First-principles data

cubic ZrN (zirconium nitride) (space group No. 225), equitriaxial tensile stress state | RPBE (remark: not checked against measurements; in r2SCAN an instability sets in before the peak) | ideal strength under isotropic triaxial tension (first maximum of the Cauchy stress) 39.2 GPa | mean linear engineering strain at peak stress 16 %
cubic CoAl (cobalt aluminide) (space group No. 221), equitriaxial tensile stress state | RPBE (remark: not checked against measurements) | ideal strength under isotropic triaxial tension (first maximum of the Cauchy stress) 28.2 GPa | mean linear engineering strain at peak stress 16 %
tetragonal TiAl (titanium aluminide) (space group No. 123), L1₀, hydrostatic tensile stress | DFT-PBEsol (remark: not checked against measurements) | ideal strength under isotropic triaxial tension (first maximum of the Cauchy stress) 21.5 GPa | mean linear engineering strain at peak stress 16 %